crystal & symmetry & case & theory & result \\
\hline
TaPt2Al5 & I4/mmm & - & LDA (VWN) & density of states N(E) averaged over approximately EF ± 0.2 eV 0.310 states/eV per atom \\
Au2CuSn4 & C2/m & at a pressure of 2 GPa & r2SCAN meta-GGA & first-shell Sn bond distance (max.) 3.335 Å; ΔV/V0 -2.496 % \\
Ta2TiSiC4 & P3m1 & - & r2SCAN meta-GGA & bulk modulus 202 GPa \\
Cs2PbF2Br4 & C2/m & on the lattice of Cs2SnF2Br4 & SCAN+rVV10 & computed band gap 1.57 eV \\